Calculated properties

[PBEsol (partly with r²SCAN force constants) + T-matrix and Boltzmann transport] β-SiC, H replacing C, neutral, 1 unpaired electron, H relaxed off the site (remark: the same calculation in r2SCAN missed its lab check; leaves out scattering by the defect's spin or reorientation; may not be converged in the phonon mesh; rough, as it's largely extrapolated to long waves; from a small supercell, whose images affect the defect strongly): 300 K lattice thermal conductivity at a defect density of 1E21 cm-3 = 63.0 W/(m·K)
[HSE06 (partly with r²SCAN force constants) + T-matrix and Boltzmann transport] wurtzite AlN [P63mc], vacancy on Al's site, charge -3, no free-carrier scattering, 1e20 defects/cm³, averaged over directions (remark: the same calculation in r2SCAN missed its lab check on dopants that give free carriers; the defect's scattering is probably a little low; a lower structure may have been missed; this charge state may not be the stable one): κL (300 K, boundary MFP 20 nm) = 25.6 W/(m·K), κL (300 K, boundary MFP 100 nm) = 49.1 W/(m·K), κL (300 K, boundary MFP 1000 nm) = 81.7 W/(m·K)
[HSE06 (partly with r²SCAN force constants) + T-matrix and Boltzmann transport] wurtzite ZnO, Bi replacing Zn, charge +1, no free-carrier scattering, 1e20 defects/cm³, averaged over directions (remark: the same calculation in r2SCAN missed its lab check on dopants that give free carriers; the defect's scattering is probably a little low): κL (300 K, boundary MFP 20 nm) = 8.78 W/(m·K), κL (300 K, boundary MFP 100 nm) = 14.5 W/(m·K), κL (300 K, boundary MFP 1000 nm) = 19.4 W/(m·K)
[PBEsol (partly with r²SCAN force constants) + T-matrix and Boltzmann transport] cubic In2O3, Sn replacing In, S6-symmetric In site, charge +1, no free-carrier scattering, 1e20 defects/cm³ (remark: the same calculation in r2SCAN missed its lab check on dopants that give free carriers; the defect's scattering is probably a little low): κL (300 K, boundary MFP 20 nm) = 3.58 W/(m·K), κL (300 K, boundary MFP 100 nm) = 6.03 W/(m·K), κL (300 K, boundary MFP 1000 nm) = 10.1 W/(m·K)